crystal  symmetry  system  functional  remark  adsorption energy of COOH by RPBE [eV]  adsorption energy of HCOO by RPBE [eV]  adsorption energy of COOH less that of HCOO by RPBE [eV]
antiperovskite Ni₃ZnN  -  (100) slab  RPBE  -  -1.01  -1.74  0.73
tetragonal CuAu₅As  P4/mmm  (001) slab  RPBE  relaxed again to a volume 9% larger than its try's  0.20  0.18  0.02